Be2CdS3 [I-4m2, no. 119] | DFT (PBEsol) | shear modulus (Hill average): 39.53 GPa | Young's modulus (Hill average): 102.3 GPa | elastic constant C11: 141.2 GPa | elastic constant C12: 34.03 GPa | elastic constant C13: 65.30 GPa
CdNa2KH5 [Immm, no. 71] | PET-OMat-S (machine-learned potential) | shear modulus (Hill average): 14.57 GPa | Young's modulus (Hill average): 36.80 GPa | Poisson's ratio (Hill average): 0.263 | longitudinal speed of sound in a polycrystal: 4.263 km/s | transverse speed of sound in a polycrystal: 2.419 km/s | elastic Debye temperature: 324.6 K
AlWNb [Fmm2, no. 42] | MACE-MPA-0 (machine-learned potential) | shear modulus (Hill average): 73.84 GPa | Young's modulus (Hill average): 194.9 GPa | Poisson's ratio (Hill average): 0.320 | longitudinal speed of sound in a polycrystal: 5.209 km/s | transverse speed of sound in a polycrystal: 2.682 km/s | elastic Debye temperature: 352.1 K
BaAsO3 [Fm-3m] | SevenNet-l3i5 (machine-learned potential) | shear modulus (Hill average): 53.81 GPa | Young's modulus (Hill average): 140.3 GPa | Poisson's ratio (Hill average): 0.303 | longitudinal speed of sound in a polycrystal: 5.499 km/s | transverse speed of sound in a polycrystal: 2.922 km/s | elastic Debye temperature: 406.1 K
ScGaN2 [Cmmm] | DFT (PBEsol) | shear modulus (Hill average): 132.8 GPa | Young's modulus (Hill average): 329.4 GPa | Poisson's ratio (Hill average): 0.240 | longitudinal speed of sound in a polycrystal: 8.271 km/s | transverse speed of sound in a polycrystal: 4.839 km/s
Zn3La3Si2Ge [R32, no. 155] | PET-OMAD-S (machine-learned potential) | shear modulus (Hill average): 47.30 GPa | Young's modulus (Hill average): 117.3 GPa | highest zone-centre vibration of the computed cell: 330.4 cm⁻¹ | energy of mixing from LaZnSi and LaZnGe in the P-6m2 structure: -1.849 meV/atom | Poisson's ratio (Hill average): 0.240 | longitudinal speed of sound in a polycrystal: 4.703 km/s
PbRhTiLi [F-43m, no. 216] | PET-OMAD-S (machine-learned potential) | shear modulus (Hill average): 39.39 GPa | Young's modulus (Hill average): 107.0 GPa | elastic constant C11: 158.2 GPa | elastic constant C12: 109.3 GPa | elastic constant C44: 54.17 GPa | Poisson's ratio (Hill average): 0.358
Pt3NiW [Cm, no. 8] | PET-OMat-S (machine-learned potential) | shear modulus (Hill average): 97.00 GPa | Young's modulus (Hill average): 258.2 GPa | highest zone-centre vibration of the computed cell: 203.3 cm⁻¹ | energy of mixing from WNi4 and WPt4 in the I4/m structure: -25.10 meV/atom | Poisson's ratio (Hill average): 0.331 | longitudinal speed of sound in a polycrystal: 4.527 km/s
HfCu2Sr2Se5 [C2/m, no. 12] | DFT (PBEsol) | shear modulus (Hill average): 27.30 GPa | Young's modulus (Hill average): 69.96 GPa | Poisson's ratio (Hill average): 0.281 | longitudinal speed of sound in a polycrystal: 3.718 km/s | transverse speed of sound in a polycrystal: 2.050 km/s | elastic Debye temperature: 241.3 K
AlGa2ScN4 [I-4, no. 82] | PET-MAD-S 1.6+D3(BJ) (machine-learned potential) | shear modulus (Hill average): 86.19 GPa | Young's modulus (Hill average): 223.5 GPa | elastic constant C11: 250.8 GPa | elastic constant C12: 147.5 GPa | elastic constant C13: 151.6 GPa | elastic constant C33: 244.0 GPa
GaPdLaCa [F-43m, no. 216] | PET-OMat-S (machine-learned potential) | shear modulus (Hill average): 12.76 GPa | Young's modulus (Hill average): 35.41 GPa | elastic constant C11: 59.96 GPa | elastic constant C12: 48.56 GPa | elastic constant C44: 21.71 GPa | Poisson's ratio (Hill average): 0.387
BeMgSe2 [P-4m2, no. 115] | DFT (PBEsol) | shear modulus (Hill average): 25.27 GPa | Young's modulus (Hill average): 66.63 GPa | highest zone-centre vibration of the computed cell: 508.4 cm⁻¹ | Poisson's ratio (Hill average): 0.319 | longitudinal speed of sound in a polycrystal: 5.032 km/s | transverse speed of sound in a polycrystal: 2.596 km/s
TaZnAl2 [I4/mmm] | SevenNet-l3i5 (machine-learned potential) | shear modulus (Hill average): 38.01 GPa | Young's modulus (Hill average): 104.1 GPa | elastic constant C11: 174.8 GPa | elastic constant C12: 165.2 GPa | elastic constant C13: 72.00 GPa | elastic constant C33: 233.2 GPa
BaNa4P2 [R-3m, no. 166] | PET-OMat-S+D3(BJ) (machine-learned potential) | shear modulus (Hill average): 21.34 GPa | Young's modulus (Hill average): 52.31 GPa | elastic constant C11: 69.95 GPa | elastic constant C12: 20.86 GPa | elastic constant C13: 14.32 GPa | elastic constant C33: 51.85 GPa
ZnAg2Cl4 [I-42m, no. 121] | GFN1-xTB (tight binding) | shear modulus (Hill average): 3.23 GPa | Young's modulus (Hill average): 9.09 GPa | elastic constant C11: 18.14 GPa | elastic constant C12: 15.32 GPa | elastic constant C13: 15.34 GPa
Ga2Pt2Ba [I4/mmm, no. 139] | SevenNet-0 (machine-learned potential) | shear modulus (Hill average): 18.08 GPa | Young's modulus (Hill average): 50.81 GPa | elastic constant C11: 108.8 GPa | elastic constant C12: 65.40 GPa | elastic constant C13: 88.08 GPa | elastic constant C33: 124.8 GPa
VTi2C2Si [P63mc, no. 186] | PET-OMAD-S (machine-learned potential) | shear modulus (Hill average): 133.3 GPa | Young's modulus (Hill average): 325.1 GPa | elastic constant C11: 333.8 GPa | elastic constant C12: 106.6 GPa | elastic constant C13: 128.7 GPa | elastic constant C33: 341.7 GPa
Pt2PbSrBa2O6 [Cm, no. 8] | MACE-MPA-0 (machine-learned potential) | shear modulus (Hill average): 36.28 GPa | Young's modulus (Hill average): 94.87 GPa | highest zone-centre vibration of the computed cell: 488.1 cm⁻¹ | energy of mixing from BaSrPtO3 and BaPbPtO3 in the C2/m structure: 5.064 meV/atom | Poisson's ratio (Hill average): 0.307 | longitudinal speed of sound in a polycrystal: 3.918 km/s
Hg8S6SeTe [R3m] | Stillinger-Weber (force field) | shear modulus (Hill average): 20.84 GPa | Young's modulus (Hill average): 56.24 GPa | elastic constant C11: 91.55 GPa | elastic constant C12: 48.36 GPa | elastic constant C13: 45.56 GPa | elastic constant C33: 97.00 GPa
In3Hg2Cu3Te8 [P-4, no. 81] | SevenNet-l3i5 (machine-learned potential) | shear modulus (Hill average): 15.97 GPa | Young's modulus (Hill average): 42.22 GPa | elastic constant C11: 51.72 GPa | elastic constant C12: 32.95 GPa | elastic constant C13: 33.35 GPa | elastic constant C33: 53.15 GPa
RuHfI6 [P-31m, no. 162] | PET-MAD-S 1.6+D3(BJ) (machine-learned potential) | shear modulus (Hill average): 12.41 GPa | Young's modulus (Hill average): 29.67 GPa | elastic constant C11: 27.48 GPa | elastic constant C12: 5.86 GPa | elastic constant C13: 5.94 GPa | elastic constant C33: 66.34 GPa
Au2Pt4Cd3Mg3 [I4/mmm, no. 139] | PET-OMat-S (machine-learned potential) | shear modulus (Hill average): 39.39 GPa | Young's modulus (Hill average): 105.9 GPa | highest zone-centre vibration of the computed cell: 252.0 cm⁻¹ | energy of mixing from Mg3Pt2Au and Cd3Pt2Au in the P4/mmm structure: -6.196 meV/atom | Poisson's ratio (Hill average): 0.344 | longitudinal speed of sound in a polycrystal: 3.631 km/s
LaNi4Ag [F-43m] | PET-OMat-S (machine-learned potential) | shear modulus (Hill average): 43.45 GPa | Young's modulus (Hill average): 116.3 GPa | elastic constant C11: 168.8 GPa | elastic constant C12: 95.49 GPa | elastic constant C44: 48.70 GPa | Poisson's ratio (Hill average): 0.338
MgCa2PAs [Cmc21, no. 36] | PET-OMat-S (machine-learned potential) | shear modulus (Hill average): 29.33 GPa | Young's modulus (Hill average): 72.62 GPa | Poisson's ratio (Hill average): 0.238 | longitudinal speed of sound in a polycrystal: 5.502 km/s | transverse speed of sound in a polycrystal: 3.227 km/s | elastic Debye temperature: 365.2 K
Ga2In2BAs5 [I-4m2, no. 119] | DFT (PBEsol) | shear modulus (Hill average): 35.53 GPa | Young's modulus (Hill average): 91.12 GPa | elastic constant C11: 115.5 GPa | elastic constant C12: 37.48 GPa | elastic constant C13: 51.95 GPa | elastic constant C33: 114.9 GPa
HfVGa [Imma] | PET-MAD-S 1.6 (machine-learned potential) | shear modulus (Hill average): 62.14 GPa | Young's modulus (Hill average): 158.6 GPa | Poisson's ratio (Hill average): 0.277 | longitudinal speed of sound in a polycrystal: 4.487 km/s | transverse speed of sound in a polycrystal: 2.494 km/s | elastic Debye temperature: 324.3 K
PdLaGeC [P4/nmm, no. 129] | MACE-MPA-0 (machine-learned potential) | shear modulus (Hill average): 42.55 GPa | Young's modulus (Hill average): 109.2 GPa | elastic constant C11: 124.1 GPa | elastic constant C12: 58.02 GPa | elastic constant C13: 57.87 GPa | elastic constant C33: 169.8 GPa
AlIn3SbP3 [Pm, no. 6] | DFT (PBEsol) | shear modulus (Hill average): 28.31 GPa | Young's modulus (Hill average): 73.63 GPa | highest zone-centre vibration of the computed cell: 387.4 cm⁻¹ | Poisson's ratio (Hill average): 0.300 | Vickers hardness (empirical estimate): 4.275 GPa | longitudinal speed of sound in a polycrystal: 4.607 km/s
Ga3BP4 [Amm2, no. 38] | GFN1-xTB (tight binding) | shear modulus (Hill average): 41.00 GPa | Young's modulus (Hill average): 105.6 GPa | Poisson's ratio (Hill average): 0.287 | Vickers hardness (empirical estimate): 6.190 GPa | longitudinal speed of sound in a polycrystal: 6.190 km/s | transverse speed of sound in a polycrystal: 3.381 km/s
La2CSe [P63/mmc, no. 194] | DFT (PBEsol) | shear modulus (Hill average): 42.41 GPa | Young's modulus (Hill average): 108.8 GPa | elastic constant C11: 130.8 GPa | elastic constant C12: 58.86 GPa | elastic constant C13: 53.74 GPa | elastic constant C33: 157.1 GPa
CoPtGeSi [Pmc21] | MACE-MPA-0 (machine-learned potential) | shear modulus (Hill average): 75.57 GPa | Young's modulus (Hill average): 198.2 GPa | Poisson's ratio (Hill average): 0.311 | longitudinal speed of sound in a polycrystal: 5.152 km/s | transverse speed of sound in a polycrystal: 2.697 km/s | elastic Debye temperature: 371.1 K
HgZn3Se3Te [P3m1] | PET-OMat-S (machine-learned potential) | shear modulus (Hill average): 19.10 GPa | Young's modulus (Hill average): 50.40 GPa | elastic constant C11: 67.67 GPa | elastic constant C12: 33.73 GPa | elastic constant C13: 31.04 GPa | elastic constant C33: 95.48 GPa